Compound & Symmetry & System & Method & Remark & Result \\
\hline
N7 Ti4 Zr3 & R-3m & point defect C_N (site 4 of 4), doped with 14.3% carbon & r2SCAN & - & a 3.129 Å; length of lattice vector c 53.19 Å; doped-site bond distance d_avg, averaged over the 6 nearest neighbours 2.262 Å; change in cell volume per atom 1.372 % \\
Cu9ZnGa2 & P4/mmm & neutral Cu vacancy (site 1 of 4), 48-atom cell, from the pure elements & PET-OMAD-S (machine-learned potential) & - & energy of formation 0.93 eV \\
Co1 Fe1 Ni2 Pt4 & I4/mmm & - & MACE-MPA-0 (machine-learned potential) & - & incompressibility 213 GPa \\
BaAu6Si8 & R-3 & Ga substituting for Si (6-fold site), 1 in 16 & rev-vdW-DF2 & doubtful: it includes the strain energy of another functional's geometry & ΔE_sub 0.10 eV \\
Mo2 N3 Ta1 & P-31m & - & PBEsol & - & volume per atom 10.1 A^3/atom \\
Ag2 Al3 & P-3m1 & - & EAM (force field) & - & volume per atom 19.3 A^3/atom \\
Al2 C1 S1 & I-42d & - & PET-OMat-S+D3(BJ) (machine-learned potential) & - & minimum optical phonon frequency ω_min at the Γ point (imaginary modes negative) 183.7 cm⁻¹ \\
ordered Ga0.625Al0.375N & R3m & point defect Eu_Al (site 2 of 3), doped with 11.1% europium & HSE06 & doubtful & calculated maximum gap around the Fermi energy 2.511 eV \\